Calculated properties

We ran MACE-MPA-0 (machine-learned potential) on the neutral v(N) defect (site 4 of 6) in indium aluminum nitride (In2AlN3) (No. 8) (24-atom host supercell, chemical potentials taken from the elemental phases) and found that its formation energy is 0.74 eV. We ran PET-OMat-S (machine-learned potential) on a neutral S vacancy (site 6 of 6) in WMoS3Te (P3m1) (48-atom cell, from the pure elements) (remark: doubtful: it includes the strain energy of another functional's geometry) and found that its formation energy is 2.82 eV. When the neutral v(Sb) defect (site 2 of 7) in gallium aluminum antimonide (Ga4Al3Sb7) (No. 8) (42-atom host supercell, chemical potentials taken from the elemental phases) is calculated with PW91 (remark: doubtful: it includes the strain energy of another functional's geometry), the formation energy is 2.40 eV. We ran vdW-DF-cx on the neutral O(i) defect in HfGeO4 (No. 65) (24-atom host supercell, chemical potentials taken from the elemental phases) (remark: doubtful: it includes the strain energy of another functional's geometry) and found that its formation energy is 0.92 eV. We ran TPSS on the neutral P(As) defect (site 2 of 3) in In8PAs7 (No. 146) (32-atom host supercell, chemical potentials taken from the elemental phases) (remark: doubtful: it includes the strain energy of another functional's geometry) and found that its formation energy is 0.07 eV. When the neutral Cu(i) defect in SnPtSSe3 (No. 156) (24-atom host supercell, chemical potentials taken from the elemental phases) is calculated with PET-OMat-S (machine-learned potential) (remark: doubtful: it includes the strain energy of another functional's geometry), the formation energy is 0.75 eV. When the neutral Ir(i) defect in hcp Ir (No. 194) (36-atom host supercell, chemical potentials taken from the elemental phases) is calculated with r2SCAN meta-GGA, the formation energy is 9.67 eV. When the neutral Si(i) defect in MoSi4C5 (No. 156) (40-atom host supercell, chemical potentials taken from the elemental phases) is calculated with GGA-PBEsol, the formation energy is 1.68 eV. We ran PW91 on the neutral v(Sn) defect in SnSi2O6 (No. 5) (36-atom host supercell, chemical potentials taken from the elemental phases) (remark: doubtful: it includes the strain energy of another functional's geometry) and found that its formation energy is 11.51 eV. We ran GGA-PBEsol on a neutral P vacancy in Ca3PI3 (I4132) (28-atom cell, from the pure elements) and found that its formation energy is 4.11 eV. When a neutral Br vacancy in a sheet of TaAsBr (36-atom cell, from the pure elements) is calculated with r2SCAN meta-GGA (remark: doubtful: it includes the strain energy of another functional's geometry), the formation energy is 1.74 eV. When the neutral v(O) defect (next to 6 Mg) in magnesium cadmium oxide (Mg5CdO6) (No. 12) (36-atom host supercell, chemical potentials taken from the elemental phases) is calculated with RPBE (remark: doubtful: it includes the strain energy of another functional's geometry), the formation energy is 6.37 eV. When the neutral v(S) defect (next to 3 In) in a sheet of indium gallium sulfide (InGaS2) (36-atom host supercell, chemical potentials taken from the elemental phases) is calculated with GGA-PBEsol, the formation energy is 1.75 eV. We ran PET-OMAD-S (machine-learned potential) on a neutral Sb vacancy in Ni2AsSb (P-6m2) (32-atom cell, from the pure elements) and found that its formation energy is 2.01 eV. We ran r2SCAN meta-GGA on the neutral v(Cd) defect (site 1 of 5) in Cd5S3Se2 (No. 8) (30-atom host supercell, chemical potentials taken from the elemental phases) and found that its formation energy is 4.34 eV. We ran DFT-LDA on the neutral Va(Ta) defect in tantalum vanadium nitride (TaVN) (No. 129) (24-atom host supercell, chemical potentials taken from the elemental phases) (remark: doubtful: it includes the strain energy of another functional's geometry) and found that its formation energy is 3.64 eV. When the neutral v(Mo) defect (6-fold site) in molybdenum boride (Mo3B2) (No. 127) (in the molybdenum-rich limit, using a cell of 30 atoms) is calculated with PET-OMAD-S (machine-learned potential), the formation energy is 2.80 eV. We ran r2SCAN meta-GGA on a neutral S vacancy in rock-salt BaS (Fm-3m) (32-atom cell, S-rich) and found that its formation energy is 5.04 eV. When a neutral Pt-on-Sn antisite in half-Heusler TiPtSn (F-43m) (24-atom cell, from the pure elements) is calculated with MACE-MPA-0+D3(BJ) (machine-learned potential), the formation energy is 1.76 eV. When the neutral v(O) defect (site 1 of 6) in cadmium zinc oxide (CdZn2O3) (No. 156) (36-atom host supercell, chemical potentials taken from the elemental phases) is calculated with GGA-PBE, the formation energy is 1.89 eV. When the neutral P(N) defect (site 1 of 5) in Ga3Al3N5P (No. 156) (36-atom host supercell, chemical potentials taken from the elemental phases) is calculated with PET-OMAD-S (machine-learned potential), the formation energy is 2.63 eV. When the neutral v(P) defect in Pd3P2S8 (No. 164) (26-atom host supercell, chemical potentials taken from the elemental phases) is calculated with GGA-PBE (remark: doubtful: it includes the strain energy of another functional's geometry), the formation energy is 2.41 eV. We ran GGA-PBEsol on the neutral v(Sn) defect in lead tin sulfide (Pb2SnS3) (No. 164) (24-atom host supercell, chemical potentials taken from the elemental phases) and found that its formation energy is 1.68 eV. We ran vdW-DF-C09 on the neutral Si(Nb) defect in NbSi3C4 (No. 156) (32-atom host supercell, chemical potentials taken from the elemental phases) (remark: doubtful: it includes the strain energy of another functional's geometry) and found that its formation energy is -0.89 eV. We ran DFT-LDA on the neutral B(i) defect in B20 CoSi (in the silicon-rich limit, using a cell of 32 atoms) (remark: doubtful: it includes the strain energy of another functional's geometry) and found that its formation energy is 2.87 eV. We ran GGA-PBE on the neutral v(Mn) defect in PtMn intermetallic (No. 123) (in the platinum-rich limit, using a cell of 32 atoms) and found that its formation energy is 1.01 eV. When a neutral P vacancy (site 2 of 2) in Al4P3As (Amm2) (32-atom cell, from the pure elements) is calculated with r²SCAN+D4 (remark: doubtful: it includes the strain energy of another functional's geometry), the formation energy is 4.74 eV. When the neutral v(Al) defect (site 4 of 10) in Al10Sb5PAs4 (No. 1) (40-atom host supercell, chemical potentials taken from the elemental phases) is calculated with r²SCAN+rVV10 (remark: doubtful: it includes the strain energy of another functional's geometry), the formation energy is 3.50 eV. When the neutral v(F) defect (site 2 of 3) in magnesium zinc fluoride (MgZn3F8) (No. 71) (36-atom host supercell, chemical potentials taken from the elemental phases) is calculated with r2SCAN meta-GGA (remark: doubtful: a missing or small moment may come from starting with too little spin, or none), the formation energy is 6.02 eV. We ran DFT-LDA on the neutral C(i) defect in zirconium tungsten carbide (Zr2W2C3) (No. 160) (28-atom host supercell, chemical potentials taken from the elemental phases) (remark: doubtful: it includes the strain energy of another functional's geometry) and found that its formation energy is 0.02 eV. We ran PET-OMat-S (machine-learned potential) on a neutral N vacancy (next to 1 Al and 3 Sc) in Sc2InAlN4 (P3m1) (32-atom cell, from the pure elements) and found that its formation energy is 3.41 eV. We ran r²SCAN+D4 on the neutral v(La) defect in LaHg2 intermetallic (No. 191) (biaxially strained by -1% in the (0001) plane, supercell of 36 atoms, lanthanum-rich) (remark: doubtful: it includes the strain energy of another functional's geometry) and found that its formation energy is 2.18 eV.